formula	case	functional	remark	effective number of neighbours coordinating titanium	maximum displacement of titanium atoms from their ideal sites [angstrom]	average bond length dav of Zr [angstrom]	shortest Zr–ligand distance [angstrom]	effective number of neighbours coordinating zirconium	maximum displacement of zirconium atoms from their ideal sites [angstrom]
(110)-oriented SrTiO₃/SrZrO₃ perovskite superlattice	2 then 2 cation planes per repeat, zero-stress cell, Pc (No. 7)	r²SCAN+rVV10	not checked against measurements	5.4	0.17	2.078	2.056	6	0.06